compound	symmetry	system	functional	remark	result
ordered W0.25Mo0.75SSe	P3m1	neutral S-site vacancy (site 3 of 4), 36-atom simulation cell	PBE+D3(BJ)	-	theoretical occupied-unoccupied gap 0.057 eV
ordered Sn0.1Ge0.2Si0.7	Cm	-	PBEsol	-	theoretical occupied-unoccupied gap 0.040 eV
ordered Ge0.625Si0.375	Cm	P replacing Si (site 5 of 6), x_P = 16.7%	rev-vdW-DF2	-	theoretical occupied-unoccupied gap 0.000 eV
Ca6MnN5	P63/mcm	neutral interstitial F atom, 24-atom simulation cell	HSE06	-	theoretical occupied-unoccupied gap 1.788 eV; total magnetization of the cell 3 Bohr magnetons; highest spin moment of any atom 2.044 Bohr magnetons
ordered Ge2.5Sn0.5N4	Pm	neutral Ge-site vacancy (site 1 of 5), 28-atom simulation cell	HSE06	-	theoretical occupied-unoccupied gap 0.651 eV; total magnetization of the cell 4 Bohr magnetons; highest spin moment of any atom 0.649 Bohr magnetons
MoSeTe	P-6m2	neutral Mo-site vacancy (next to 6 Te), 24-atom simulation cell	rev-vdW-DF2	-	theoretical occupied-unoccupied gap 0.000 eV
Y2Sc3N5	Immm	C replacing N (next to 4 Sc and 2 Y), x_C = 20%	LDA	-	theoretical occupied-unoccupied gap 0.000 eV
ordered Cd0.5Zn0.5S0.75Te0.25	P3m1	Cl replacing Te, substituted fraction x = 1/4	PBEsol	-	theoretical occupied-unoccupied gap 0.000 eV
Hg3SeTe2	I-4m2	S substituting for Se, 1 in 5	PBEsol	-	theoretical occupied-unoccupied gap 0.000 eV
Al2Se3	R3	neutral interstitial Al, 40-atom simulation cell	r2SCAN	-	theoretical occupied-unoccupied gap 0.311 eV
ordered Mo0.75W0.25S2	Imm2	neutral S-site vacancy (site 2 of 4), 24-atom simulation cell	LDA	-	theoretical occupied-unoccupied gap 0.173 eV
C40 MoSi2	-	vanadium replacing Mo, x_V = 11.1%	PBE	-	theoretical occupied-unoccupied gap 0.000 eV
ordered Mg0.25Cd0.5Zn0.25Te	I-4	Bi replacing Te, x_Bi = 6.25%	PBEsol	-	theoretical occupied-unoccupied gap 0.000 eV
Ti7NiSi8	Cm	neutral Si vacancy (site 6 of 6), 32-atom cell	PW91	-	theoretical occupied-unoccupied gap 0.000 eV
Ga3Al3P2As4	P3m1	Si replacing Ga (site 1 of 3), x_Si = 16.7%	r2SCAN	-	theoretical occupied-unoccupied gap 0.000 eV
ordered Al0.5Ga1.5NP	Pm	-	PBE+D3(BJ)	-	theoretical occupied-unoccupied gap 0.000 eV
hexagonal Ge2Sb2Te5	P-3m1	Pb replacing Sb, x_Pb = 7.14%	LDA	-	theoretical occupied-unoccupied gap 0.000 eV
Li2Mn3NbO8	C2/m	Ge replacing Mn (site 2 of 2), substituted fraction x = 1/6	HSE06	-	theoretical occupied-unoccupied gap 0.210 eV; total magnetization of the cell 11 Bohr magnetons; highest spin moment of any atom 4.452 Bohr magnetons
Ge7Sn	P3m1	neutral Sn interstitial, 32-atom cell	mBJ	-	theoretical occupied-unoccupied gap 0.000 eV
In3GaAs4	R3m	Cd substituting for In (site 3 of 3), 1 in 12	LDA	-	theoretical occupied-unoccupied gap 0.000 eV
SnSi2CGe2	P3m1	Bi substituting for Ge (3-fold site), under -2% of biaxial strain in the (0001) plane (on the ordered crystal's own axes), 1 in 8	HSEsol	-	theoretical occupied-unoccupied gap 0.000 eV
ordered In0.6Ga0.4P0.6Sb0.4	Cm	neutral antisite Ga on the In sublattice (next to 4 Sb), 30-atom simulation cell	HSE06@PBE	doubtful: the step to a band edge, which was taken from another method's bands, may not hold here	theoretical occupied-unoccupied gap 0.000 eV
YPtBi	F-43m	-	LDA (VWN)	-	theoretical occupied-unoccupied gap 0.000 eV
Al2B3As5	Cm	S replacing As (site 4 of 5), substituted fraction x = 1/15	LDA	-	theoretical occupied-unoccupied gap 0.000 eV
Ti2Ge2SeS	P4mm	neutral H interstitial, 24-atom cell	r2SCAN	-	theoretical occupied-unoccupied gap 0.000 eV
In5GaAs6	Pm	Pb replacing In (site 5 of 5), substituted fraction x = 1/10	PBE	-	theoretical occupied-unoccupied gap 0.000 eV
InGaAlAs3	P3m1	neutral In-on-As antisite (next to 1 Al and 3 In), 24-atom cell	LDA	-	theoretical occupied-unoccupied gap 0.000 eV
ordered Hf0.5Zr0.5Se2	P-3m1	neutral Se-site vacancy (next to 3 Hf), 24-atom simulation cell	PBE	doubtful: the moment doesn't fit the electron count, so bands are partly filled on this k-mesh	theoretical occupied-unoccupied gap 0.000 eV
Ti3SnS8	-	Nb replacing Ti in a sheet, substituted fraction x = 1/9	r²SCAN+rVV10	-	theoretical occupied-unoccupied gap 0.000 eV
Se	P3121	Cl substituting for Se, under -0.8% of biaxial strain in the (0001) plane, 1 in 27	HSE03	doubtful: the step to a band edge, which was taken from another method's bands, may not hold here	theoretical occupied-unoccupied gap 0.000 eV
ordered Ge0.5Sn1.5SiN4	C2	neutral Sn-site vacancy (site 2 of 2), 28-atom simulation cell	HSE06	-	theoretical occupied-unoccupied gap 0.822 eV; total magnetization of the cell 4 Bohr magnetons; highest spin moment of any atom 0.594 Bohr magnetons
BP	P63/mmc	neutral B-site vacancy, 48-atom simulation cell	HSE06	-	theoretical occupied-unoccupied gap 0.044 eV; total magnetization of the cell 3 Bohr magnetons; highest spin moment of any atom 0.339 Bohr magnetons